[PBEsol on rescaled r2SCAN geometries] Ir (space group Fm-3m), (111) cleavage through a layer of substitutional Sn on Ir sites, 3.91 Sn atoms/nm² (1 per 4 primitive surface cells), charge-neutral supercell, cleaved between atomic layers 2.22 Å apart (remark: the same calculation in r2SCAN missed its lab check): change in relaxed ideal work of fracture per Sn atom (energy at the new surface minus that in the bulk, negative if embrittling) = -1.82 eV, relative shift of the relaxed separation work from the pure-crystal value = -21.5 %